First-principles data

HSE06 run on CaHfTeO₆ in P312 finished: calculated direct band gap = 4.89 eV
r²SCAN run on La₂Pt₇Al₁₂ in P6̄ finished: formation energy per atom = -1.08 eV per atom
r²SCAN run on silica in C2/m, F in an interstitial position (Fᵢ) (remark: with the framework broken) finished: single-atom fluorine binding energy in the host = 0.24 eV
r²SCAN run on Pd₃Te₈ in R3̄, (101̄1) facet finished: surface energy γ = 0.31 J/m2